Simulation summary

Crystal & Space group & Functional & Result \\
\hline
C$_9$H$_{16}$N$_2$O$_7$S & #4 & r2SCAN+rVV10 shifted to the HSE06 gap & refractive index in the long-wavelength limit 1.60; high-frequency dielectric constant ε$_∞$ 2.56; RI at 589 nm 1.62; long-wavelength birefringence 0.064; birefringence at 589 nm 0.073; Abbe coefficient 39 \\
SrGaBrCl2 & P21/m & r2SCAN+rVV10 shifted to the HSE06 gap & refractive index in the long-wavelength limit 1.82; high-frequency dielectric constant ε$_∞$ 3.31; RI at 589 nm 1.87; long-wavelength birefringence 0.026; birefringence at 589 nm 0.031; Abbe coefficient 23 \\
ZnV$_2$O$_6$ & #38 & r2SCAN shifted to the HSE06 gap & refractive index in the long-wavelength limit 1.98; high-frequency dielectric constant ε$_∞$ 3.93; RI at 589 nm 2.05; long-wavelength birefringence 0.133; birefringence at 589 nm 0.130; Abbe coefficient 19 \\
Ag$_2$O(SeO$_4$) & #58 & r2SCAN shifted to the HSE06 gap & refractive index in the long-wavelength limit 2.61; high-frequency dielectric constant ε$_∞$ 6.79; RI at 589 nm 1.78; long-wavelength birefringence 1.036; birefringence at 589 nm 3.698; lowest photon energy with direct absorption coefficient α$_{dir}$ ≥ 1 μm⁻¹ 1.31 eV \\